First-principles data

ordered Ta0.625Nb0.375C (R-3m), N_C (site 1 of 4), 4.17% N by r2SCAN meta-GGA -> DOS near E_F (about ±0.4 eV) 0.321 states/eV per atom
dimagnesium tricarbide (C2/m), W_Mg, 1 in 16 by DFT-LDA (remark: doubtful: the moment doesn't fit the electron count, so bands are partly filled on this k-mesh) -> calculated energy gap between occupied and unoccupied states 0.000 eV
Rh2Sb (100) (Pnma), 11.4 Å film by r2SCAN meta-GGA -> surface energy σ 1.26 J m⁻²
Pt2Si (P-62m), Ni substituting for Pt (11-fold site), 5.56% Ni by r2SCAN meta-GGA -> unit cell dimension a 6.442 Å, unit-cell parameter c 3.600 Å, mean dopant–neighbour distance over the 11 closest atoms 2.736 Å, volume change per atom -0.920 %